First-principles data

Calculations on TS3 of OH⁻ attack on the Si-Si bond of the silicon cluster model Si(SiH<sub>3</sub>)F<sub>2</sub>-SiH<sub>3</sub> in aqueous solution (6 further explicit waters, etchant at 1 mol/L, associative path; at this point: 2 H transfers) with B3LYP-D4/C-PCM yield an interatomic distance r(Si-Si) for the bond to the departing group of 5.722 angstrom and a magnitude of the imaginary vibrational frequency of 595 cm^-1.
Calculations on the second transition state in the aqueous oxidation of the Si-Si bond of SiF3-SiH2CH3 (a cluster model of carbon-doped silicon) by HO2⁻ (3 further explicit waters, etchant at 1 mol/L, multistep oxidation; at this point: Si-O forms, Si-Si breaks and O-O breaks) with B3LYP-D4/C-PCM yield an interatomic distance r(Si-Si) for the bond to the departing group of 2.439 angstrom and a magnitude of the imaginary vibrational frequency of 405 cm^-1.
With B3LYP-D4/C-PCM, we obtain for the first transition state in the aqueous oxidation of the Si-Si bond of SiF-Si at a corner of a ten-atom cage cut from silicon and capped with H, as on a (111) face (a cluster model of silicon) by H2O2 with HF (3 further explicit waters, etchant at 1 mol/L, its parts already together, multistep oxidation; at this point: Si-O forms and H transfer) an interatomic distance r(Si-Si) for the bond to the departing group of 2.355 angstrom, a magnitude of the imaginary vibrational frequency of 189 cm^-1, an incipient Si–O bond length of 2.069 angstrom and an angle between the incoming and leaving groups at the reaction center of 88 deg.
Calculations on the first intermediate in the aqueous cleavage of the Si-Si bond of SiH(OH)2-SiH3 (a cluster model of silicon) by OH⁻ with N(CH3)4⁺ (3 further explicit waters, etchant at 1 mol/L, its parts already together, associative path; at this point: adduct) with B3LYP-D4/C-PCM yield an interatomic distance r(Si-Si) for the bond to the departing group of 2.367 angstrom.
With B3LYP-D4/C-PCM, we obtain for the second intermediate in the aqueous cleavage of the Si-Si bond of SiH(SiH3)F-SiH3 (a cluster model of silicon) by water (helped by H3PO4) (3 further explicit waters, etchant at 1 mol/L, associative path; at this point: with the bond broken and a new group on the center) an interatomic distance r(Si-Si) for the bond to the departing group of 4.123 angstrom, a Si–O bond distance (new bond) of 1.644 angstrom and an angle subtended at the central atom by the added group and the leaving group of 44 deg.
Calculations on the first intermediate formed when OH⁻ cleaves the Si-Si bond of SiF<sub>3</sub>-SiH(SiH<sub>3</sub>)<sub>2</sub> (a cluster model of silicon) in aqueous solution (3 further explicit waters, etchant at 1 mol/L, associative path; at this point: adduct) with B3LYP-D4/C-PCM yield an interatomic distance r(Si-Si) for the bond to the departing group of 2.349 angstrom, a Si–O bond distance (new bond) of 1.673 angstrom and an angle subtended at the central atom by the added group and the leaving group of 122 deg.
With B3LYP-D4/C-PCM, we obtain for the third intermediate in the aqueous cleavage of the Si-Si bond of SiH2-Si on an edge of a ten-atom cage cut from silicon and capped with H, as on a (100) face (a cluster model of silicon) by NH2O⁻ (3 further explicit waters, etchant at 1 mol/L, associative path; at this point: with the bond broken and a new group on the center) an interatomic distance r(Si-Si) for the bond to the departing group of 4.811 angstrom.
With B3LYP-D4/C-PCM, we obtain for TS3 of NH<sub>2</sub>O⁻ attack on the Si-Si bond of the silicon cluster model SiHF<sub>2</sub>-SiH<sub>3</sub> in aqueous solution (3 further explicit waters, etchant at 1 mol/L, associative path; at this point: H transfer) an interatomic distance r(Si-Si) for the bond to the departing group of 2.418 angstrom and a magnitude of the imaginary vibrational frequency of 880 cm^-1.
Calculations on the first intermediate in the aqueous cleavage of the Si-Si bond of SiHF-Si on an edge of a ten-atom cage cut from silicon and capped with H, as on a (100) face (a cluster model of silicon) by OH⁻ with N(CH3)4⁺ (3 further explicit waters, etchant at 1 mol/L, its parts already together, associative path; at this point: adduct) with B3LYP-D4/C-PCM yield an interatomic distance r(Si-Si) for the bond to the departing group of 2.360 angstrom, a Si–O bond distance (new bond) of 1.804 angstrom and an angle subtended at the central atom by the added group and the leaving group of 98 deg.
With B3LYP-D4/C-PCM, we obtain for the first transition state in the aqueous oxidation of the Si-Si bond of SiF-Si at a corner of a ten-atom cage cut from silicon and capped with H, as on a (111) face (a cluster model of silicon) by H2O2 with NH3 (3 further explicit waters, etchant at 1 mol/L, its parts already together, multistep oxidation; at this point: Si-O forms and H transfer) an interatomic distance r(Si-Si) for the bond to the departing group of 2.347 angstrom, a magnitude of the imaginary vibrational frequency of 519 cm^-1, an incipient Si–O bond length of 3.095 angstrom and an angle between the incoming and leaving groups at the reaction center of 74 deg.
With B3LYP-D4/C-PCM, we obtain for the intermediate in the aqueous oxidation of the Si-Si bond of SiH2-SiH2 in the ring SiH2(SiH2)5 (a cluster model of amorphous silicon) by H2O2 (3 further explicit waters, etchant at 1 mol/L, multistep oxidation; at this point: adduct) an interatomic distance r(Si-Si) for the bond to the departing group of 2.363 angstrom, a Si–O bond distance (new bond) of 1.983 angstrom and an angle subtended at the central atom by the added group and the leaving group of 85 deg.
Calculations on the intermediate in the aqueous oxidation of the Si-Si bond of SiH(SiH3)F-SiH3 (a cluster model of silicon) by H2O2 with HCl (3 further explicit waters, etchant at 1 mol/L, its parts already together, multistep oxidation; at this point: adduct) with B3LYP-D4/C-PCM yield an interatomic distance r(Si-Si) for the bond to the departing group of 2.361 angstrom, a Si–O bond distance (new bond) of 2.009 angstrom and an angle subtended at the central atom by the added group and the leaving group of 83 deg.
Calculations on the first transition state in the aqueous oxidation of the Si-Si bond of SiF2-Si on an edge of a ten-atom cage cut from silicon and capped with H, as on a (100) face (a cluster model of silicon) by H2O2 with HF (3 further explicit waters, etchant at 1 mol/L, its parts already together, multistep oxidation; at this point: Si-O forms and H transfer) with B3LYP-D4/C-PCM yield an interatomic distance r(Si-Si) for the bond to the departing group of 2.361 angstrom, a magnitude of the imaginary vibrational frequency of 498 cm^-1, an incipient Si–O bond length of 2.011 angstrom and an angle between the incoming and leaving groups at the reaction center of 86 deg.
With B3LYP-D4/C-PCM, we obtain for Si(OH)<sub>3</sub>–SiH<sub>2</sub>SiH<sub>3</sub> in aqueous solution (initial state, bond at the dash not yet attacked) an interatomic distance r(Si-Si) for the bond to the departing group of 2.338 angstrom.
Calculations on the first transition state in the aqueous cleavage of the Si-Si bond of Si(SiH3)(OH)2-SiH3 (a cluster model of silicon) by HF2⁻ (1 further explicit water, etchant at 1 mol/L, associative path; at this point: Si-F forms) with B3LYP-D4/C-PCM (remark: the vibrations don't confirm a saddle) yield an interatomic distance r(Si-Si) for the bond to the departing group of 2.340 angstrom, a magnitude of the imaginary vibrational frequency of 30 cm^-1, an incipient Si–F bond length of 2.309 angstrom and an angle between the incoming and leaving groups at the reaction center of 75 deg.
Calculations on the third intermediate in the aqueous cleavage of the Si-Si bond of SiH2(SiH3)-SiH3 (a cluster model of silicon) by F⁻ (6 further explicit waters, etchant at 1 mol/L, associative path; at this point: with the bond broken and a new group on the center) with B3LYP-D4/C-PCM yield an interatomic distance r(Si-Si) for the bond to the departing group of 4.035 angstrom.